{"formula": "hexagonal close-packed elemental lithium", "xc": "PET-OMAD-S (machine-learned potential)", "elastic constant C44 [GPa]": 4.72, "highest zone-centre vibration of the computed cell [cm⁻¹]": 326.1, "Poisson's ratio (Hill average)": 0.344, "longitudinal speed of sound in a polycrystal [km/s]": 5.756, "transverse speed of sound in a polycrystal [km/s]": 2.809, "elastic Debye temperature [K]": 344.7, "experiment": "Debye temperature 355 K (hcp, calorimetric, low-temperature limit); Li (bcc, Im-3m): longitudinal speed of sound 6030 m/s (293 K); Li (cubic, Im-3m): Poisson's ratio 0.3734 (298 K); Li (phase not stated): transverse speed of sound 2820 m/s (83 K)"}